Q: What does HSE06 (relaxed in HSE06) give for a single Cl-for-O substitution in a low-density model of amorphous InGaZnO4 at 5.53 g/cm³ (remark: a learned potential made the glass; not checked against measurements; a lower hop is often missed; one hop doesn't show how mobile it is; the sites that gave a value needn't be typical)?
A: The spread (standard deviation) across sites of the lowest one-hop diffusion barrier of Cl, charge +1 is 0.46 eV.

Task: estimate the HISS result for amorphous indium gallium oxide (In:Ga = 2:1 in atomic ratio) with interstitial oxygen (remark: a learned potential made the glass; not checked against measurements; it may sooner change its charge at some sites; a lower hop is often missed).
Answer: standard deviation over sites of the lowest single-hop barrier (charge -2, the spare oxide ion moves on) 0.40 eV